Calculated properties

* Pt₂Ca₅ (C2/c): r2SCAN meta-GGA bulk modulus B0 39 GPa
* PbCu2HgTeS3 (Cm): r2SCAN meta-GGA bulk modulus B0 58 GPa
* Cu₃SbS₄ (Pmn2₁): r2SCAN meta-GGA bulk modulus B0 76 GPa
* Ir₇Nb₅ (Pmm2): r2SCAN meta-GGA bulk modulus B0 281 GPa